Computed values

Compound & Case & Theory & Remark & Result \\
\hline
clean Ru(0001) & reaction Ru(dmbd)(CO)3 → C9H9O3Ru* + H* (by C-H scission; Ru(dmbd)(CO)3 = tricarbonyl(2,3-dimethylbutadiene)ruthenium) at a full inhibitor layer of butanal (bound by butanal → C4H7O* + ½ H2; 3.8 per nm²), less one molecule per cell,, supercell area 1.57 nm², p_gas = 10 Pa & transition-state theory on optB88-vdW//r²SCAN+rVV10 & not checked against measurements; with estimated vibrations & base-10 logarithm of the unimolecular rate constant from the adsorbed state in s⁻¹ at 250 °C 6.7 \\
α-Al2O3 & In hopping between interstitial positions, path: the lowest for long-range travel along one line, charge +1 & PBEsol & not checked against measurements & E_m 1.65 eV \\